DFT results

perovskite BaTiO3 supercell of 8 formula units with 1 Ti replaced by In and another 1 by Ta, lowest-energy configuration found, zero stress, space group Cm, pseudocubic axes with a ≤ b ≤ c by GGA-PBEsol (remark: the same calculation in PBEsol on the r2SCAN+rVV10 structure missed its lab check) => electronic dielectric constant along a 5.61, electronic dielectric constant ε∞ along b 5.61, high-frequency dielectric constant along c 5.38
RP-type layered perovskite Ca5Ti4O13, fully relaxed, space group Cmc2_1, axes of the ideal Ruddlesden-Popper cell with a ≤ b by DFT-LDA (remark: the same calculation in PBEsol on the r2SCAN+rVV10 structure missed its lab check) => electronic dielectric constant along a 5.88, electronic dielectric constant ε∞ along b 5.88, high-frequency dielectric constant along c 5.67
perovskite SrZrO3 with 1 Zn for Zr and 1 O vacancy in 8 formula units, lowest arrangement found, stress-free, space group P1, pseudocubic axes a ≤ b ≤ c by DFT-LDA (remark: the same calculation in PBEsol on the r2SCAN+rVV10 structure missed its lab check) => electronic dielectric constant along a 4.54, electronic dielectric constant ε∞ along b 4.59, high-frequency dielectric constant along c 4.60
anatase TiO2 supercell of 16 formula units with 1 Ti replaced by Nd and 1 H added interstitially, most stable configuration found, fully relaxed, Pm symmetry, ideal anatase axes, a ≤ b by PBEsol on r²SCAN+rVV10 geometries (remark: this method missed its lab check) => electronic dielectric constant along a 6.43, electronic dielectric constant ε∞ along b 6.31, high-frequency dielectric constant along c 5.84
(001) MgO/ZnO superlattice in the rock-salt structure, 3 cation planes alternating with 1, at zero stress, P4/mmm space group, pseudo-cubic axes ordered a ≤ b by GGA-PBEsol (remark: the same calculation in PBEsol on the r2SCAN+rVV10 structure missed its lab check) => electronic dielectric constant along a 3.70, electronic dielectric constant ε∞ along b 3.70, high-frequency dielectric constant along c 3.60
Ruddlesden-Popper Sr4Ti3O10 supercell (2 f.u.) in which Ca replaces 1 of the Sr atoms, zero stress, P1, axes of the ideal RP cell with a ≤ b by DFT-LDA (remark: the same calculation in PBEsol on the r2SCAN+rVV10 structure missed its lab check) => electronic dielectric constant along a 5.74, electronic dielectric constant ε∞ along b 5.75, high-frequency dielectric constant along c 5.53
perovskite BaTiO3 with 2 N for O and 1 O vacancy in 8 formula units, lowest arrangement found, stress-free, space group P1, pseudocubic axes a ≤ b ≤ c by DFT-LDA (remark: the same calculation in PBEsol on the r2SCAN+rVV10 structure missed its lab check) => electronic dielectric constant along a 6.49, electronic dielectric constant ε∞ along b 6.62, high-frequency dielectric constant along c 6.26
a (111) superlattice of rock-salt MgO and BeO, 4 and 2 cation planes in turn, stress-free, space group P21/m, pseudocubic axes a ≤ b ≤ c by GGA-PBEsol (remark: the same calculation in PBEsol on the r2SCAN+rVV10 structure missed its lab check) => electronic dielectric constant along a 3.10, electronic dielectric constant ε∞ along b 3.10, high-frequency dielectric constant along c 3.10
rutile-phase TiO2 with 3 boron substituted for titanium and 1 interstitial boron for every 16 formula units, space group P1, lowest-energy configuration sampled, fully relaxed at zero pressure, a ≤ b in the parent rutile frame by DFT-LDA (remark: the same calculation in PBEsol on the r2SCAN+rVV10 structure missed its lab check; the rutile cell can't hold a distortion that may lower it) => electronic dielectric constant along a 6.20, electronic dielectric constant ε∞ along b 6.31, high-frequency dielectric constant along c 6.86
TiO2 in the rutile structure with Ti partially replaced by In and Mo (2 and 1, respectively, in 16 formula units), space group P1, lowest-energy configuration sampled, fully relaxed at zero pressure, a ≤ b in the parent rutile frame by PBEsol on r²SCAN+rVV10 geometries (remark: this method missed its lab check; the rutile cell can't hold a distortion that may lower it) => electronic dielectric constant along a 6.75, electronic dielectric constant ε∞ along b 6.72, high-frequency dielectric constant along c 7.79
SrZrO3 (perovskite, 8 f.u.) with Er-for-Zr substitution (×2) and O vacancy (×1), lowest-energy configuration found, zero stress, space group Pm, pseudocubic axes with a ≤ b ≤ c by GGA-PBEsol (remark: the same calculation in PBEsol on the r2SCAN+rVV10 structure missed its lab check) => electronic dielectric constant along a 4.51, electronic dielectric constant ε∞ along b 4.47, high-frequency dielectric constant along c 4.46
TiO2 in the rutile structure with Ti partially replaced by La and Sb (1 and 1, respectively, in 16 formula units), space group P1, lowest-energy configuration sampled, fully relaxed at zero pressure, a ≤ b in the parent rutile frame by GGA-PBEsol (remark: the same calculation in PBEsol on the r2SCAN+rVV10 structure missed its lab check; the rutile cell is partly reconstructed; the rutile cell can't hold a distortion that may lower it) => electronic dielectric constant along a 6.54, electronic dielectric constant ε∞ along b 6.59, high-frequency dielectric constant along c 7.59